DFT results

crystal & space group & method & remark & energy of mixing ΔE_mix (reference states: HgSe and HgTe, both in space group R3m) [meV/atom] \\
\hline
Hg6Te5Se & Pm, monoclinic & HSE06 & doubtful: it includes the strain energy of another functional's geometry & 6.014 \\